Computed values

bilayer of α-In2Se3-type Al2Se3 (fourfold side down) sliding from AbBcA BcCaB to AbBcA CaAbC stacking, anion positions in capital letters, lowest atomic plane first
functional: rev-vdW-DF2
remark: not checked against measurements
lattice constant (fixed at the lone layer's): 3.765 Å

PtSSe(Se-Pt-S)/SnS2 on sliding AbC AbC → AbC BcA, PtSSe on top and its atoms listed from the bottom, stacking listed bottom to top, anions in uppercase, layers strained to a common in-plane lattice constant
functional: optB86b-vdW
remark: not checked against measurements
lattice constant: 3.646 Å
change in the electrostatic potential step (vacuum above minus below): 81.2 mV
switchable 2D polarization (half the magnitude of the change in the vertical dipole per area): 0.359 pC/m

bilayer of HfSSe (Se-Hf-S from the bottom) on HfSSe (S-Hf-Se from the bottom) sliding from AbC AcB to AbC BaC stacking, anion positions in capital letters, lowest atomic plane first
functional: r²SCAN+rVV10
remark: not checked against measurements
lattice constant (fixed at the lone layer's): 3.687 Å
magnitude of the electrostatic potential step across a lone HfSSe layer on this lattice: 0.055 V
change in the electrostatic potential step (vacuum above minus below): -130.9 mV
switchable 2D polarization (half the magnitude of the change in the vertical dipole per area): 0.580 pC/m
interlayer binding energy: 16.64 meV/Å²
sliding barrier: 12.86 meV per unit cell

bilayer of H-MoSeTe (Se-Mo-Te from the bottom) on H-MoSeTe (Te-Mo-Se from the bottom) sliding from AbA BaB to AbA CbC stacking, anion positions in capital letters, lowest atomic plane first
functional: LDA
remark: not checked against measurements
lattice constant (fixed at the lone layer's): 3.355 Å
sliding barrier (out of AbA BaB stacking): 27.31 meV per unit cell
sliding barrier per area (out of AbA BaB stacking): 2.802 meV/Å²
sliding barrier (out of AbA CbC stacking): 12.82 meV per unit cell
peak interlayer shear stress (out of AbA BaB stacking): 607 MPa

bilayer of MoSSe (Se-Mo-S from the bottom) over MoSSe (S-Mo-Se from the bottom) along the sliding path from AbA BcB to AbA CaC, P⊥ = 2 GPa, sites bottom → top, anions uppercase
functional: optB86b-vdW
remark: not checked against measurements
lattice constant (fixed at the lone layer's): 3.225 Å
change in the electrostatic potential step (vacuum above minus below): 120.5 mV
switchable 2D polarization (half the magnitude of the change in the vertical dipole per area): 0.533 pC/m
2D elastic constant C11 of one layer: 127.1 N/m
2D elastic constant C12 of one layer: 28.4 N/m

bilayer of α-In2Se3-type In2S3 (fourfold side up) on α-In2Se3-type In2S3 (fourfold side down) sliding from AbBcA BaCcB to AbBcA CbAaC stacking, P⊥ = 1 GPa, sites bottom → top, anions uppercase
functional: r²SCAN+rVV10
remark: not checked against measurements; a layer's own planes slip at some shifts, so it may keep its form only by symmetry
lattice constant (fixed at the lone layer's): 3.868 Å
change in the electrostatic potential step (vacuum above minus below): 1.2 mV
switchable 2D polarization (half the magnitude of the change in the vertical dipole per area): 0.005 pC/m
peak interlayer shear stress: 579 MPa

a parallel bilayer of CdI2-type ZnCl2 sliding from AbC AbC to AbC BcA stacking, sites lettered from the bottom, anions in capitals
functional: LDA
remark: not checked against measurements
lattice constant (fixed at the lone layer's): 3.465 Å
sliding barrier (out of AbC AbC stacking): 8.57 meV per unit cell
sliding barrier per area (out of AbC AbC stacking): 0.824 meV/Å²
sliding barrier (out of AbC BcA stacking): 8.05 meV per unit cell
peak interlayer shear stress (out of AbC AbC stacking): 206 MPa

HfSSe (S-Hf-Se from the bottom) on SnS2 bilayer as its top layer slides from the AbC AcB into the AbC BaC stacking, stacking listed bottom to top, anions in uppercase, layers strained to a common in-plane lattice constant
functional: rev-vdW-DF2
remark: not checked against measurements
lattice constant: 3.675 Å
change in the electrostatic potential step (vacuum above minus below): -44.1 mV
switchable 2D polarization (half the magnitude of the change in the vertical dipole per area): 0.195 pC/m

bilayer of ZrSSe (S-Zr-Se from the bottom) on ZrSSe (Se-Zr-S from the bottom) sliding from AcB CbA to AcB AcB stacking, anion positions in capital letters, lowest atomic plane first
functional: r²SCAN+rVV10
remark: not checked against measurements
lattice constant (fixed at the lone layer's): 3.733 Å
magnitude of the electrostatic potential step across a lone ZrSSe layer on this lattice: 0.072 V
interlayer binding energy (in AcB AcB stacking): 16.78 meV/Å²
sliding barrier (out of AcB AcB stacking): 25.17 meV per unit cell
sliding barrier per area (out of AcB AcB stacking): 2.086 meV/Å²
sliding barrier (out of AcB CbA stacking): 4.27 meV per unit cell

bilayer of GaSe-type Ga2SeTe (Se-Ga-Ga-Te from the bottom) sliding from AbbA BaaB to AbbA CbbC stacking, anion positions in capital letters, lowest atomic plane first
functional: rev-vdW-DF2
remark: not checked against measurements
lattice constant (fixed at the lone layer's): 3.945 Å
change in the electrostatic potential step (vacuum above minus below): -30.3 mV
switchable 2D polarization (half the magnitude of the change in the vertical dipole per area): 0.134 pC/m

bilayer of GaSe-type GaInSe2 (Se-Ga-In-Se from the bottom) on GaSe-type GaInSe2 (Se-In-Ga-Se from the bottom) sliding from AbbA BaaB to AbbA CbbC stacking, anion positions in capital letters, lowest atomic plane first
functional: LDA
remark: not checked against measurements
lattice constant (fixed at the lone layer's): 3.823 Å
sliding barrier (out of AbbA CbbC stacking): 23.96 meV per unit cell
sliding barrier per area (out of AbbA CbbC stacking): 1.893 meV/Å²
sliding barrier (out of AbbA BaaB stacking): 14.98 meV per unit cell
peak interlayer shear stress (out of AbbA CbbC stacking): 451 MPa

bilayer of H-MoSTe (Te-Mo-S from the bottom) on H-MoSTe (S-Mo-Te from the bottom) sliding from AbA BaB to AbA CbC stacking, anion positions in capital letters, lowest atomic plane first
functional: LDA
remark: not checked against measurements
lattice constant (fixed at the lone layer's): 3.292 Å
sliding barrier (out of AbA BaB stacking): 64.81 meV per unit cell
sliding barrier per area (out of AbA BaB stacking): 6.906 meV/Å²
sliding barrier (out of AbA CbC stacking): 0.09 meV per unit cell
peak interlayer shear stress (out of AbA BaB stacking): 1227 MPa

bilayer of GaSe-type Ga2SSe (Se-Ga-Ga-S from the bottom) on GaSe sliding from AbbA BaaB to AbbA CbbC stacking, stacking listed bottom to top, anions in uppercase, layers strained to a common in-plane lattice constant
functional: optB86b-vdW
remark: not checked against measurements
lattice constant: 3.727 Å
change in the electrostatic potential step (vacuum above minus below): 0.7 mV
switchable 2D polarization (half the magnitude of the change in the vertical dipole per area): 0.003 pC/m

a bilayer of GaSe-type GaInS2 (S-In-Ga-S from the bottom) on GaSe sliding from AbbA BccB to AbbA CaaC stacking, sites lettered from the bottom, anions in capitals, strained to a common lattice
functional: optB86b-vdW
remark: not checked against measurements
lattice constant: 3.749 Å
change in the electrostatic potential step (vacuum above minus below): 22.3 mV
switchable 2D polarization (half the magnitude of the change in the vertical dipole per area): 0.099 pC/m

CdI2-type CaBr2 antiparallel bilayer on the sliding pathway from AbC AcB to AbC BaC, anion positions in capital letters, lowest atomic plane first
functional: LDA
remark: not checked against measurements
lattice constant (fixed at the lone layer's): 4.115 Å
change in the electrostatic potential step (vacuum above minus below): 82.8 mV
switchable 2D polarization (half the magnitude of the change in the vertical dipole per area): 0.367 pC/m
sliding barrier: 14.69 meV per unit cell
sliding barrier per area: 1.002 meV/Å²
peak interlayer shear stress: 220 MPa

bilayer of GaSe-type Ga2SSe (S-Ga-Ga-Se from the bottom) on GaS sliding from AbbA BaaB to AbbA CbbC stacking, stacking listed bottom to top, anions in uppercase, layers strained to a common in-plane lattice constant
functional: LDA
remark: not checked against measurements
lattice constant: 3.574 Å
change in the electrostatic potential step (vacuum above minus below): -0.3 mV
switchable 2D polarization (half the magnitude of the change in the vertical dipole per area): 0.001 pC/m
sliding barrier (out of AbbA BaaB stacking): 14.21 meV per unit cell
sliding barrier per area (out of AbbA BaaB stacking): 1.284 meV/Å²
sliding barrier (out of AbbA CbbC stacking): 13.28 meV per unit cell

bilayer of WSiGeN4 (N-Ge-N-W-N-Si-N from the bottom) on WSiGeN4 (N-Si-N-W-N-Ge-N from the bottom) sliding from AbBcBbA BaAcAaB to AbBcBbA CbBaBbC stacking, anion positions in capital letters, lowest atomic plane first
functional: LDA
remark: not checked against measurements
lattice constant (fixed at the lone layer's): 2.932 Å
sliding barrier (out of AbBcBbA BaAcAaB stacking): 37.91 meV per unit cell
sliding barrier per area (out of AbBcBbA BaAcAaB stacking): 5.090 meV/Å²
sliding barrier (out of AbBcBbA CbBaBbC stacking): 0.65 meV per unit cell
peak interlayer shear stress (out of AbBcBbA BaAcAaB stacking): 1076 MPa

5-layer stack of H-MoTe2 in AbA BcB CaC BcB CaC stacking, anion positions in capital letters, lowest atomic plane first
functional: LDA
remark: not checked against measurements
lattice constant (fixed at the lone layer's): 3.465 Å
electrostatic potential step (vacuum above minus below): -139.8 mV
out-of-plane 2D polarization (positive upward): -1.238 pC/m

a 3-layer stack of α-In2Se3-type Ga2Se3 (fourfold side down) in AbBcA BcCaB CaAbC stacking, sites lettered from the bottom, anions in capitals
functional: LDA
remark: not checked against measurements
lattice constant (fixed at the lone layer's): 3.736 Å

antiparallel bilayer of H-WTe2 on SnS2 sliding from AbC AcA to AbC BaB stacking, stacking listed bottom to top, anions in uppercase, layers strained to a common in-plane lattice constant
functional: r²SCAN+rVV10
remark: not checked against measurements
lattice constant: 3.594 Å
biaxial strain of the SnS2 layer: -1.66 %
biaxial strain of the H-WTe2 layer: 1.52 %

single quintuple layer of Ga2SeTe2 in the α-In2Se3 type with Se-Ga-Te-Ga-Te atomic sheets from the bottom, polar starting point (bottom metal in tetrahedra, top metal in octahedra), relaxed
functional: r²SCAN+rVV10
remark: the polar form is unstable; another form is lower than the polar one
lattice constant: 3.976 Å

antiparallel bilayer of GaSe-type AlSe on HfSe2 sliding from AbC AccA to AbC BaaB stacking, stacking listed bottom to top, anions in uppercase, layers strained to a common in-plane lattice constant
functional: rev-vdW-DF2
remark: not checked against measurements
lattice constant: 3.745 Å
change in the electrostatic potential step (vacuum above minus below): -86.7 mV
switchable 2D polarization (half the magnitude of the change in the vertical dipole per area): 0.384 pC/m

an antiparallel bilayer of CdI2 sliding from AbC AcB to AbC BaC stacking, sites lettered from the bottom, anions in capitals
functional: r²SCAN+rVV10
lattice constant (fixed at the lone layer's): 4.238 Å

SnSSe (S-Sn-Se from the bottom) on SnSe2 bilayer as its top layer slides from the AbC AcB into the AbC BaC stacking, stacking listed bottom to top, anions in uppercase, layers strained to a common in-plane lattice constant
functional: rev-vdW-DF2
remark: not checked against measurements
lattice constant: 3.797 Å
change in the electrostatic potential step (vacuum above minus below): -85.3 mV
switchable 2D polarization (half the magnitude of the change in the vertical dipole per area): 0.378 pC/m